DFT results

* Ta14Ni35Pd6Cu in Pm, monoclinic: r²SCAN theoretical density 12.50 g cm⁻³, energy relative to the most stable decomposition products 38 meV/atom, crystal binding energy relative to isolated atoms 5.72 eV atom⁻¹, electronic density of states at the Fermi level N(EF) 0.35 per eV per atom
* Sr10Ce2Cu3O6N6 in Immm: r²SCAN energy relative to the most stable decomposition products 73 meV/atom, crystal binding energy relative to isolated atoms 4.87 eV atom⁻¹, electronic density of states at the Fermi level N(EF) 0.19 per eV per atom
* HfV15B16 in Pmm2, orthorhombic: r²SCAN net spin moment 0.00 μ_B/atom
* BC2N in R3m: r²SCAN+rVV10 incompressibility 411 GPa [expt.: BC2N (cubic): bulk modulus = 282 GPa (298 K, extrapolated to zero pressure, X-ray diffraction compression)]
* HgCdZn2Ti9N8 in R3m: r²SCAN theoretical density 6.81 g cm⁻³, energy relative to the most stable decomposition products 19 meV/atom, crystal binding energy relative to isolated atoms 5.55 eV atom⁻¹, electronic density of states at the Fermi level N(EF) 0.46 per eV per atom
* M-neodymium tantalate: r²SCAN (remark: 4f levels left out) calculated direct gap Eg^dir 4.80 eV
* TiNiAu in P4/nmm, tetragonal: vdW-DF-cx V/N 14.3 Å³ per atom
* Pd6S in P-3m1, trigonal: a learned potential, on slabs that it relaxed and DFT didn't average surface energy of the equilibrium crystal shape from slabs relaxed with a machine-learned potential rather than DFT 1.16 J/m^2, percentage area of the dominant form in the equilibrium habit, from slabs optimised with a machine-learned interatomic potential and not DFT 32 %, Wulff shape flatness (MLIP-relaxed slabs, no DFT relaxation) 1.55, elongation of the Wulff polyhedron based on surface slabs relaxed by a machine-learned force field instead of DFT 1, sphericity Ψ of the Wulff construction from slabs optimized with a machine-learned interatomic potential and not with DFT 0.91
* CuCrO4 (copper chromate) in Cmcm, orthorhombic: r²SCAN+U theoretical density 4.28 g cm⁻³, energy relative to the most stable decomposition products 11 meV/atom
* LiCa7Te8F48(100) surface in I4mm, tetragonal: r²SCAN ionization potential 7.04 eV
* Rb6MnW2O12 in C2/m, monoclinic: r²SCAN+U theoretical density 4.48 g cm⁻³, energy relative to the most stable decomposition products 10 meV/atom
* CaMg15O16 in Pmma, orthorhombic: HSE06 (on a learned potential's structures, which DFT didn't relax again where its forces were small, with any size correction from that potential's own relaxations, and in HSE06's lattice) HSE06 diffusion barrier for interstitial hydrogen along the most favourable path 0.37 eV
* YUO4 in Fddd, orthorhombic: r²SCAN net spin moment 0.17 μ_B/atom
* Zn6PdO8(110) surface in Fm-3m, cubic: r²SCAN E_surf 1.29 J/m^2
* Os2Al2Si in I4mm, tetragonal: r²SCAN theoretical density 11.54 g cm⁻³, energy relative to the most stable decomposition products -48 meV/atom, crystal binding energy relative to isolated atoms 6.21 eV atom⁻¹
* ZnSiP2 (zinc silicon phosphide) in Pna2_1, orthorhombic: derived from a search for surface states (r²SCAN) (remark: may differ on a face or cut of like energy) surface band gap as a percentage of the bulk gap at the semi-local level 79 %
* LiCa3AlAs2Se2 in P2/m, monoclinic: an optimally tuned hybrid with spin-orbit coupling calculated energy gap 2.04 eV
* Na2PtSe2 in Cmc2_1, orthorhombic: r²SCAN V/N 22.4 Å³ per atom
* Co3InSnS2 in R-3m: r²SCAN formation enthalpy -0.33 eV atom⁻¹
* Pb2Mn3O8 in R-3m, rhombohedral, orbitals: Mn O Pb: r²SCAN+U+rVV10 energy of exfoliation 22.7 meV/Å^2, proportion of manganese s states at the top of the valence band of a free-standing single layer 0.00 %, contribution of manganese d orbitals to the top of the valence band of an isolated single layer 10 %, proportion of oxygen s states at the top of the valence band of a free-standing single layer 0.00 %, O p-projected share of the highest occupied states of the isolated monolayer 89 %, proportion of lead s states at the top of the valence band of a free-standing single layer 0.00 %
* Co8Ga in I4/mmm, tetragonal: r²SCAN maximum local magnetic moment 1.87 μ_B, magnetisation μ0M 1.63 T, magnitude of the spin polarization at the Fermi level 52 %, energy of the lowest non-ferromagnetic order relative to the ferromagnetic state 193 meV per magnetic atom
* Sn(SO4)2 (tin(IV) sulfate) in Pc, monoclinic: HSE calculated energy gap 4.64 eV
* Ag11V12IF72 in Pm, monoclinic: r²SCAN theoretical density 3.87 g cm⁻³, energy relative to the most stable decomposition products 17 meV/atom, crystal binding energy relative to isolated atoms 4.12 eV atom⁻¹
* Ba4Zn4Ge19 in R3, rhombohedral: r²SCAN formation enthalpy -0.32 eV atom⁻¹
* Li3ScO3 in P1, triclinic: r²SCAN+rVV10 V/N 9.3 Å³ per atom
* Ni4N (tetranickel nitride) in Pm-3m, cubic, (210) slab: r²SCAN E_surf 1.93 J/m^2
* Lu2PtSi3 in P6/mmm, (21-31) surface: r²SCAN E_surf 1.51 J/m^2
* Ti3P-type Ta3Ge, As at infinite dilution: r²SCAN solution energy of As on the Ge site -1.70 eV, solution energy of As on the Ge site at saturation -0.09 eV, As_Ge defect relaxation volume ΔV_rel -0.6 Å3, solute–vacancy binding energy of As substituting for Ge 0.27 eV
* RbNa2Al4Ti6N13 in P3m1, trigonal: r²SCAN+rVV10 elastic modulus 254 GPa
* MgAl2SiN4 in Pmn2_1, orthorhombic: HSE calculated energy gap 5.66 eV
* NaAlP2S6(001) surface in C2, monoclinic: r²SCAN+rVV10 ionization potential 6.84 eV
* Li3Sr4CuAs4 in P6_3/mmc, hexagonal: r²SCAN+rVV10 net spin moment 0.00 μ_B/atom